MACE-MPA-0+D3(BJ) (machine-learned potential) run on InGa2AlSe6 in Cm (remark: doubtful: it relaxed to a cell whose proportions differ from the given one's by over 8%) finished: bulk modulus = 55 GPa